Crystal, Space group, Functional, Remark, Transverse acoustic velocity vT in polycrystalline form [km s⁻¹], θD from elastic constants [K]
ordered Sr3Al0.5Ga0.5O, "Fm-3m, #225", DFT (PBEsol), -, 2.315, 258.0
YS2, "P21/c, #14", DFT (r2SCAN), -, 3.367, 409.4
WNi3Pt3Cu5, "Cm, #8", EAM (force field), doubtful: it relaxed to a cell whose proportions differ from the given one's by over 8%, 1.684, 245.3
HgGeSe, "Pmn21, #31", DFT (r2SCAN), doubtful: it relaxed to a cell whose proportions differ from the given one's by over 8%, 0.821, 91.11